Calculated properties

| crystal | system | functional | remark | result |
|---|---|---|---|---|
| interstitial O in amorphous InGaZnO4 (cooled at 270 K/ps) | at a site where it rests at charge 0 as a peroxide ion, with O bonded to Ga at 2.05 Å, and O bonded to Zn at 1.98 Å, In at 2.28 Å, In at 2.29 Å | HISS | a learned potential made the glass; not checked against measurements, and a related check on crystals missed; a single hole may be bound too weakly; one site in one model; includes a lasting rearrangement of the glass; a lower form of another sort isn't counted | (0/-1) level's depth below the conduction band minimum 1.36 eV; (-1/-2) level's depth below the conduction band minimum 2.05 eV; (0/-1) level relative to the valence band maximum 2.06 eV; (-1/-2) level relative to the valence band maximum 1.37 eV |
| an antiparallel bilayer of boron phosphide on WS2 in AbA Cb stacking | sites lettered from the bottom, anions in capitals, strained to a common lattice | HSE06-D3(BJ) on r²SCAN+rVV10 geometries | not checked against measurements; sensitive to the layer spacing, which this method didn't relax | energy relative to AbA Ba stacking -36.03 meV per unit cell |
| aqueous cleavage of the Ti-N bond of Ti(NH2)3-NHTi(NH2)3 (a cluster model of a nitrogen-rich nitride of Ti) by F⁻ | 3 further explicit waters, etchant at 1 mol/L, a path on which the metal first binds the new group | PBE0-D3(BJ)/SMD//B3LYP-D4 | this method missed its lab check; rough, as its top isn't a saddle; the metal has fewer neighbors than in many solids, so may react far more easily than its film; the metal may hold too few waters; ωB97M-V's barriers on metals are below measured ones; forms with a further bridge, which can be much lower, were left out | Gibbs energy of activation at 25 °C taken as the largest increase from the reactants or any preceding minimum 31.9 kJ mol⁻¹; log10 of the reaction rate per bond in 1/s from the Eyring equation at 25 °C with 1 M etchant 7.2 |
| gas-phase ion-pair formation e⁻ + InMe2Et → InMeEt⁺ + CH3⁻ + e⁻ | - | CCSD(T)//ωB97X-D3(BJ) | not checked against measurements | thermodynamic energy threshold E_thr at 0 K 8.42 eV |
| lanthanum-doped wurtzite ZnO (12.5% of the cation sites) with 6.25% compensating cation vacancies | stress-free, one quasi-random Zn39La6O48 cell | HSE | not checked against measurements | longitudinal acoustic velocity along c (open circuit) 5.66 km s⁻¹ |
| isolated neutral Se–Se atom pair | lowest electronic state found, classical scattering by the repulsive part of the potential, by centre-of-mass energy | scalar-relativistic Hartree-Fock | not checked against measurements | elastic momentum-transfer cross section Qm at 100 eV 4.26 Å²; elastic momentum-transfer cross section Qm at 300 eV 2.58 Å²; elastic momentum-transfer cross section Qm at 1000 eV 1.41 Å²; elastic momentum-transfer cross section Qm at 3000 eV 0.739 Å² |
| POBr → PBr + O (gas phase) | - | B2GP-PLYP-D3(BJ)//ωB97X-D3(BJ) | not checked against measurements | BDE at 0 K 6.36 eV |
| low quartz (SiO₂) | Li dopant on a Si site (Li_Si), in the growth that favours it most, with chemical potentials relative to the elements of -3.14 eV for Li and -6.86 eV for Si | r²SCAN with HSE06 band edges | not converged with the cell's size; not checked against measurements | defect formation energy of the +3 charge state for EF at the valence band edge 2.35 eV; defect formation energy of the +2 charge state for EF at the valence band edge 3.72 eV |
| ZrO₂ with the monoclinic P21/c structure, Er acceptors on 18.8% of the cation sublattice, O-site vacancies (4.69%) providing charge compensation | stress-free, one quasi-random Zr26Er6O61 cell | r²SCAN+rVV10 | - | CN_eff(Er) 6.5; average bond distance of Er to its bonded neighbors 2.269 Å; CN_eff(Zr) 6.4; average bond distance of Zr to its bonded neighbors 2.131 Å; CN_eff(O) 3.4; average bond distance of O to its bonded neighbors 2.150 Å |
| W(CO)₅* on W(110) | - | rev-vdW-DF2 | this method missed its lab check | formation energy taking W(s), CH₄(g), H₂O(g) and H₂(g) as the reference states 4.63 eV |
| isolated slab with 3 metal-atom layers built from bulk P21/c Hf₀.₅Zr₀.₅O₂ in the (111) orientation | Hf and Zr in alternate planes, in-plane lattice relaxed, with areas as cut, bare | r²SCAN+rVV10 | not checked against measurements | γ_surf (mean of both faces) 1.5 J m⁻²; energy difference E − Em (m: bulk monoclinic P21/c phase) 771.9 meV per cation; size of the vacuum-level shift from one face to the other 0.00 eV |
| RP-phase Ca₂TiO₄ | (001) film at +2% biaxial strain, space group P42/ncm, the ideal Ruddlesden-Popper cell's axes a ≤ b, single domain at 0 K and fixed strain | GGA-PBEsol | the same calculation in r2SCAN+rVV10 missed its lab check | effective dielectric constant perpendicular to the film plane over a ±1 MV/cm field range 18.4; out-of-plane ΔP at 1 MV/cm 1.54 μC cm⁻²; energy stored per unit volume at a through-thickness field of 1 MV/cm 0.77 J/cm³ |
| gas-phase reaction SiF(CH3)3 → SiF(CH2)(CH3) + CH4 | - | PBE0-D3(BJ) | the same calculation in ωB97M-V missed its lab check on main-group barriers | ΔH‡ at 298 K for one step 356.1 kJ mol⁻¹; Eyring activation entropy at 298 K and 1 bar (single step) 11 J/(mol K) |
| dimer-reconstructed Si(100)-(2×1) surface with each dimer atom capped by one H | etch step (*Si)SiF3 + HF(g) → *SiH + SiF4(g) (HF breaking the last Si-Si back bond; once the site has reacted with 2 HF), 1.18 nm² cell | HSE06-D3(BJ)//r²SCAN+rVV10 | not checked against measurements | binding energy of the reactant on the surface before reaction (negative if bound) -0.21 eV; overall reaction energy, separated reactants to separated products -1.29 eV; reaction energy from the separated reactants to the adsorbed products, before desorption -1.59 eV; desorption energy of the gaseous reaction product 0.30 eV |
| amorphous Ga-Zn oxide (Ga:Zn = 1:2) | O atom (neighbours Ga at 1.86 Å (which has 5 O), Zn at 1.91 Å (4 O), Zn at 1.94 Å (4 O); 2.46 Å from the defect) at interstitial H (charge 0; as H on metal; nearest metals Zn at 1.8 Å, Zn at 1.8 Å, Zn at 2.0 Å, Zn at 2.6 Å and Ga at 2.8 Å) | LAK on r²SCAN geometries | a learned potential made the glass; the structure isn't a minimum in HSE06; this form is never the stable one in HSE06 | local s spin magnetization inside the PAW sphere 0.002 electrons; p component of the local spin magnetization in the PAW sphere 0.071 electrons |
| pristine Co(0001) | C atom (bonded to 3 H and N; one of 2 alike) of intact adsorbed SiMe3(NMe2), coverage 1.19 per nm² | RPBE ΔSCF on r²SCAN+rVV10 geometries | not checked against measurements | C 1s BE shift from C attached to 3 H and one N in TMSDMA vapor, after addition of the adsorbate-free substrate's work function -0.79 eV |
| one additional Cl atom incorporated in an amorphous Ru₅₀Ta₅₀ matrix | mean over cells, without zero-point energy | RPBE on rescaled r²SCAN geometries | not checked against measurements; an unconverged hop may be higher; for H in metallic glasses such barriers are mostly above the measured ones; a learned potential made the glass | activation energy of permeability (per atom, from Cl₂ gas) 3.21 eV |
| reaction MoF₅(NH₂)(g) + e⁻ → MoF₄(NH₂)⁺(g) + F(g) + 2e⁻ | - | CCSD(T)//ωB97X-D3(BJ) | not checked against measurements; some of this molecule's thresholds have a large triples correction | thermodynamic energy threshold E_thr at 0 K 12.68 eV |
| reaction Ru(chd)(CO)2* → Ru(CO)2* + chd* on Ru(0001) | chd: 1,3-cyclohexadiene | RPBE//rev-vdW-DF2 | DFT didn't follow the whole path; the saddle is mainly another motion than the bond's breaking | forward barrier Ea,fwd, referenced to the adsorbed reactant 1.43 eV |
| the aqueous cleavage of the Si-N bond of Si(NH2)3-NH2 (a cluster model of silicon nitride) by H3PO4 | 3 further explicit waters, etchant at 1 mol/L, associative path | ωB97M-V/SMD//B3LYP-D4 | this method missed its lab check | ΔG of the reactant complex vs. separated reactants (25 °C) -12.1 kJ mol⁻¹; ΔG at 25 °C from the separated reactants to the first transition state (Si–O bond formation with hydrogen transfer) 2.7 kJ mol⁻¹; relative free energy ΔG of the adduct IM1 at 25 °C (separated reactants taken as zero) -82.9 kJ mol⁻¹; free energy of intermediate 2 (an adduct) with respect to the isolated reactants at 25 °C -82.3 kJ mol⁻¹; Gibbs energy ΔG at 25 °C of transition state 2 (2 hydrogen transfers) referenced to infinitely separated reactants -48.3 kJ mol⁻¹; G_rel of the 3rd intermediate (adduct, T = 25 °C, zero at isolated reactants) -62.7 kJ mol⁻¹ |
| GaN | F interstitial defect (Fᵢ), charge -1, no free-carrier scattering, 1e20 defects/cm³, averaged over directions | PBEsol (partly with r²SCAN force constants) + T-matrix and Boltzmann transport | the same calculation in r2SCAN missed its lab check on dopants that give free carriers; the defect's scattering is probably a little low | relative decrease in lattice thermal conductivity κL at room temperature 31 %; increase in inverse thermal conductivity at room temperature 2.0 m K/kW |
| bare Au(111) surface | reaction MoCl5 → MoCl4* + Cl* (dissociative adsorption), 1.16 nm² cell | r²SCAN+rVV10 | this method missed its lab check on barriers | activation barrier from the adsorbed state 0.37 eV; ETS − E(separated reactants) -1.54 eV; reverse activation barrier Ea(rev) 0.06 eV; effective energy barrier (largest climb from any state to any later state on the path) 0.37 eV |
| aqueous reaction H11N7Si4 (SMILES N[Si]12N[SiH]3N[SiH](N[SiH](N3)N1)N2) + H2O → H13N7OSi4 (SMILES N[SiH]1N[SiH]2N[SiH](N1)N[Si](N)(O)N2) | undissociated molecules at 1 mol/L in pure water, no explicit solvent | ωB97M-V/SMD//B3LYP-D4 | checked against only a few measurements | reaction free energy at 25 °C -81.3 kJ mol⁻¹; Eel(products) − Eel(reactants) -112.5 kJ mol⁻¹ |
| H₂ adsorbed on the Si-terminated Mo₃Si(110) surface | - | rev-vdW-DF2 | - | ΔZPVE on adsorption 0.13 eV; net QTAIM charge on the adsorbate -0.08 e; ΔΦ (after minus before adsorption) at one adsorbate per 1.35 nm² -0.12 eV; maximum harmonic vibrational wavenumber of the adsorbate 2916 1/cm |